| Compound | Case | Method | Remark | Result |
|---|---|---|---|---|
| unsaturated bond on a Ga atom bonded to three N atoms, close to the interface of SiO2 on the polar faces of Al0.25Ga0.75N | 0.6 Å into the Al0.25Ga0.75N from interface 1, the metal face, (0001), of Al0.25Ga0.75N against SiO2, total charge 0, reaction: among the atoms of Ga-H + H′2, a step that breaks Ga-H and H-H and forms Ga-O and H-H | r2SCAN | one path at one site in one model; the H2 is bound to the site; the products have a lower arrangement; not checked against measurements | energy of reaction (final minus initial state) 0.53 eV |
| a 6-atom Fe cluster on Ir(111) | lowest heaped or upright form | r²SCAN+rVV10 | - | minimum Fe-Fe interatomic distance in the cluster 2.40 Å; nearest-neighbour distance to surface Ir 2.41 Å; Bader charge transfer from the cluster to the support (positive when the cluster loses electrons) 2.23 e; m_s of the cluster (Hirshfeld, net) 19.6 μB; metal–support adhesion energy of the whole cluster, with the free cluster held in its adsorbed shape (positive if bound) 15.53 eV |